We ran PBEsol on monoclinic AuZnP3 (space group #12) (-3% uniaxial strain along [100]) and found that its lattice parameter a is 5.788 angstrom, its b is 14.77 angstrom, its c-axis length is 4.620 angstrom, its D_calc is 6.657 g cm⁻³, its mean nearest-neighbour (NN) spacing is 2.264 angstrom and its shortest Au–neighbor distance in the first coordination shell is 2.332 angstrom. We ran rev-vdW-DF2 on orthorhombic CrGaS2I2 (space group #25) and found that its D_calc is 4.638 g cm⁻³, its mean nearest-neighbour (NN) spacing is 2.526 angstrom, its lattice parameter a is 3.727 angstrom, its b is 4.766 angstrom, its c-axis length is 8.863 angstrom and its average I-site bond length (2 nearest neighbors) is 2.733 angstrom.